Computed values

formula & space group & method & remark & mixing energy relative to NbAsO$_5$ and TaAsO$_5$ in the P4/nmm structure [meV per atom] \\
\hline
TaNbAs$_2$O$_{10}$ & P4mm, tetragonal & PBEsol & doubtful: it includes the strain energy of another functional's geometry & 0.409 \\